Calculations on Ti4IrIn (C2/m, no. 12) with r2SCAN meta-GGA yield an In 5p electron count per atom (filled states) of 2.7 and an In 5p-band center vs. E_F (occupied states) of -2.93 eV. With r2SCAN shifted to the HSE06 gap, we obtain for La4PdO7 (C2/m) a RI (long-wavelength limit) of 2.16, an electronic dielectric constant of 4.65, a 589 nm refractive index of 2.23, a zero-frequency electronic birefringence Δn(0) of 0.179, a double refraction for 589 nm light of 0.234 and a photon energy at which the direct absorption coefficient reaches 1 μm⁻¹ of 2.57 eV. Calculations on MoFeAl2 (P4/mmm) with r2SCAN meta-GGA yield a minimum Fe–Al interatomic distance of 2.57 Å and a nearest-neighbour Mo–Mo distance of 2.73 Å. With r2SCAN+rVV10, we obtain for Ca2Bi3 (Pnna, no. 52) an electronic density of states N(E_F) with SO coupling of 0.28 per eV per atom.